* rhombohedral WNb3Ba2O12 in R-3m: r²SCAN+U C11 211 GPa, C12 48.6 GPa, C13 45.0 GPa, C33 174 GPa, C44 66.4 GPa, C14 5.2 GPa
* orthorhombic VLaSe3 in Pnma: r2SCAN C44 46.1 GPa, C55 43.1 GPa, C66 54.1 GPa
* monoclinic NbAlO4: r2SCAN C44 69.2 GPa, C55 73.9 GPa, C66 64.0 GPa, C15 -3.1 GPa, C25 -13.7 GPa, C35 3.1 GPa
* orthorhombic Au3PtY4 in Pmm2: r2SCAN C44 34.3 GPa, C55 9.2 GPa, C66 45.7 GPa
* Mg6ZnGa in I4/mmm: r2SCAN C11 65.9 GPa, C12 22.8 GPa, C13 44.2 GPa, C33 53.9 GPa, C44 28.7 GPa, C66 28.7 GPa
* NbV4W5 in P4/mmm: r2SCAN C11 381 GPa, C12 186 GPa, C13 192 GPa, C33 386 GPa, C44 44.9 GPa, C66 48.0 GPa
* orthorhombic Sc2YP3 in Immm: r2SCAN C11 183 GPa, C12 36.4 GPa, C13 72.4 GPa, C22 215 GPa, C23 36.8 GPa, C33 181 GPa
* triclinic FeAgLaCaO6 in P1: r²SCAN+U C11 185 GPa, C12 91.7 GPa, C13 103 GPa, C22 170 GPa, C23 111 GPa, C33 227 GPa
* monoclinic NbLi2O3 in C2/m: r2SCAN C11 273 GPa, C12 96.7 GPa, C13 25.2 GPa, C22 270 GPa, C23 36.9 GPa, C33 211 GPa
* triclinic Mo2ZnCuO8 in P1: r2SCAN C24 10.4 GPa, C25 0.3 GPa, C26 2.7 GPa, C34 18.3 GPa, C35 2.2 GPa, C36 3.9 GPa
* In5Se5Cl in P21/m: r²SCAN+rVV10 C44 25.0 GPa, C55 16.0 GPa, C66 18.8 GPa, C15 -0.3 GPa, C25 0.8 GPa, C35 5.8 GPa
* trigonal Ga2TaTi3C2 in P3m1: r2SCAN C11 337 GPa, C12 76.4 GPa, C13 94.5 GPa, C33 291 GPa, C44 125 GPa, C14 -4.0 GPa
* BiNbO4 in C2/c: r2SCAN C11 234 GPa, C12 71.5 GPa, C13 124 GPa, C22 194 GPa, C23 105 GPa, C33 264 GPa
* orthorhombic ZnPt2Pd3 in Cmmm: r2SCAN C11 262 GPa, C12 185 GPa, C13 181 GPa, C22 255 GPa, C23 165 GPa, C33 255 GPa
* monoclinic PdGeSeS2 in C2/m: r²SCAN+rVV10 C44 20.8 GPa, C55 3.9 GPa, C66 7.1 GPa, C15 0.9 GPa, C25 -0.9 GPa, C35 -0.8 GPa
* KMnHP3O10 in P-1: r²SCAN+U C45 -6.9 GPa, C46 -7.5 GPa, C56 -1.2 GPa
* orthorhombic RhYbB4 in Pbam: r2SCAN C11 465 GPa, C12 99.5 GPa, C13 102 GPa, C22 467 GPa, C23 103 GPa, C33 388 GPa
* cubic Ag8Ca19N7 in Fm-3m: r2SCAN C11 84.8 GPa, C12 29.2 GPa, C44 18.8 GPa
* monoclinic Zn7Au4Ba3 in C2/m: r2SCAN C11 61.3 GPa, C12 33.4 GPa, C13 32.7 GPa, C22 90.1 GPa, C23 50.0 GPa, C33 68.6 GPa
* triclinic C13H14BN3O in P1: r²SCAN+rVV10 C11 17.8 GPa, C12 7.3 GPa, C13 7.4 GPa, C22 21.7 GPa, C23 6.5 GPa, C33 20.7 GPa
* monoclinic C8H8O6Zn in C2/c: r²SCAN+rVV10 C46 4.0 GPa
* tetragonal Bi2GaSr in P4/mmm: r²SCAN+rVV10 C11 63.5 GPa, C12 38.2 GPa, C13 29.3 GPa, C33 67.7 GPa, C44 23.3 GPa, C66 23.8 GPa
* monoclinic AlPd4Ti in C2/m: r2SCAN C11 219 GPa, C12 148 GPa, C13 137 GPa, C22 197 GPa, C23 171 GPa, C33 216 GPa
* Y3RhPd2In2Sn in Amm2: r2SCAN C44 37.5 GPa, C55 43.5 GPa, C66 46.6 GPa